First-principles data

titania(B) (+2.4% biaxial strain in the (001) plane) was studied in DFT-PBEsol (remark: doubtful), where its electron band mass equals 2.76 m0. Experimentally, unstrained TiO2 (anatase, I41/amd) has an electron mass of 1 m_e (approximate).
Within DFT-PBEsol, Cs3ZnCl5 (space group I4/mcm) (-1.5% uniaxial strain along [110]) is found to have an electron band mass of 0.42 m0.
tantalum(V) oxide (Ta2O5) (space group Pmmn, no. 59) (-0.5% biaxial strain in the (010) plane) was studied in DFT-PBE, where its electron band mass equals 0.44 m0.
Sr3HfTi2O9 (space group P4/mmm) was studied in DFT-r2SCAN, where its electron band mass equals 0.68 m0.